DFT results

Crystal & Space group & Case & Functional & Remark & Mean electron effective mass [electron masses] & experimental value \\
\hline
ordered MnS$_{0.5}$Se$_{0.5}$ & C2/m & uniaxial strain ε = -0.8% along [001] & DFT (LDA) & doubtful & 0.78 & - \\
Mg$_2$C$_2$O$_3$S$_3$ & C2 & - & DFT-PBE & - & 2.01 & - \\
tin titanium nitride (SnTi$_5$N$_8$) & R$\bar{3}$m & - & DFT-PBEsol & - & 0.44 & - \\
germanium(II) fluoride & P2$_1$2$_1$2$_1$ & (100)-plane biaxial strain: -4.5%, cell clamped out of plane & rev-vdW-DF2 & doubtful & 0.86 & - \\
InGa2PAs2 & Imm2 & - & DFT-r2SCAN & - & 0.06 & - \\
GeSb2S2Te2 & R3m & +1% biaxial strain in the (0001) plane & rVV10 & doubtful & 0.81 & - \\
sodium lithium gallium selenide (NaLiGa$_2$Se$_4$) & C222$_1$ & uniaxial strain ε = +0.5% along [010] & DFT-PBEsol & - & 0.25 & - \\
Sc$_3$BN$_4$ & Pm & at 3 gigapascals & optB86b-vdW & - & 0.87 & - \\
RbCa4AsO3 & P-6m2 & on the lattice of KCa4AsO3 & revTPSS & - & 0.39 & - \\
LaYO3 & P3m1 & +2% uniaxial strain along [0001] & DFT-PBEsol & doubtful & 1.89 & - \\
strontium titanium tin oxide (Sr$_3$Ti$_2$SnO$_9$) & P4/mmm & uniaxial strain ε = -2.4% along [100] & DFT-PBEsol & - & 0.60 & - \\
Pb$_2$SbTaO$_6$ & Amm2 & - & DFT-PBEsol & - & 0.60 & - \\
In2Ga2SSe3 & P3m1 & +2.4% biaxial strain in the (0001) plane & PBE+D3(BJ) & doubtful: the gap is so narrow that the bands may be inverted & 0.10 & - \\
ordered AlAs$_{0.5}$Sb$_{0.5}$ & P3m1 & +2% axial strain along [1$\bar{1}$00] at fixed cross-section & PBE+D3 & - & 0.20 & - \\
indium gallium zinc oxide & R3m & uniaxial strain ε = -1.5% along [0001] & DFT-PBEsol & - & 0.19 & unstrained InGaZnO4 (amorphous): electron mass 0.34 m_e \\
tungsten(IV) telluride & - & two-dimensional structure, -0.75% equibiaxial in-plane strain & DFT-PBE & - & 0.32 & - \\
Sn2HfSiO8 & Cmm2 & - & DFT (LDA) & - & 0.31 & - \\
Hf2ZrS6 & P-3m1 & +1.5% shear strain between [11-20] and [1-100] & DFT (LDA) & doubtful & 0.53 & - \\
Zr$_3$Cl$_4$F$_2$ & - & two-dimensional structure, uniaxial strain of -1.5% in the sheet plane, transverse to the shortest primitive vector & DFT-PBEsol & doubtful & 1.08 & - \\
calcium zirconium hafnium oxide (Ca$_2$ZrHfO$_6$) & R3m & - & SCAN & - & 0.47 & - \\
lanthanum pyrosilicate & Cmc2$_1$ & - & DFT-PBEsol & - & 0.96 & - \\
hexagonal diamond elemental silicon & - & biaxial ε$_∥$ = +3%, (0001) plane & DFT-PBEsol & doubtful: the gap is so narrow that the bands may be inverted & 0.28 & unstrained Si (phase not stated): electron mass 0.19 m_e (light electrons (smaller of two masses)) \\
ordered InSe$_{0.75}$S$_{0.25}$ & P3m1 & - & DFT-r2SCAN & - & 0.12 & - \\
hafnium zirconium titanium oxide (HfZrTi$_2$O$_8$) & Cm & +1.12% shear, axes [010] and [100] & DFT-PBE & doubtful & 1.98 & - \\
ScAlO3 & I4/mcm & - & MS2 & - & 1.21 & - \\
thallium cadmium tin telluride (Tl$_2$CdSnTe$_4$) & I$\bar{4}$2m & uniaxial strain ε = -0.75% along [110] & MS2 & doubtful & 0.19 & - \\
Li2GaAlO4 & C2/m & -3% biaxial strain in the (010) plane & DFT-PBE & - & 0.49 & - \\
sodium palladium carbide (Na$_2$PdC$_2$) & P$\bar{3}$m1 & - & DFT-PBEsol & - & 0.21 & - \\
yttrium trichloride & R$\bar{3}$ & at 1 gigapascals & DFT (LDA) & - & 1.35 & - \\
WMo$_3$Se$_6$Te$_2$ & P3m1 & - & optB88-vdW & - & 0.81 & - \\
zirconium chloride & P2/c & - & PBE+D3(BJ) & doubtful & 3.16 & - \\
Cs3Bi & Fm-3m & at 2 GPa & DFT-r2SCAN & - & 0.40 & - \\